First-principles data

crystal & case & functional & remark & log10 of the uptake rate on NH-covered TaN over that on SiOCH (250 °C) & log10 of the uptake rate on NH-covered TaN over that on SiOCH (350 °C) \\
\hline
θ-TaN(0001), with a full layer of NH in the places of the next N versus methylated amorphous SiO2 (a model of SiOCH), with 2.8 Si-CH3 and 1.4 OH per nm² & initial uptake of bis(ethylcyclopentadienyl)ruthenium with no inhibitor, at 10 Pa precursor & transition-state theory on optB88-vdW//r2SCAN+rVV10 (no better than guessing on published processes) & r2SCAN+rVV10 missed its lab check on sticking probabilities; first steps on ideal surfaces, not a film's selectivity; one patch of a glass that a learned potential made; the slab may have a lower form; this approach missed its lab check on selectivity; uptake on SiOCH may be too high & -8.9 & -8.1 \\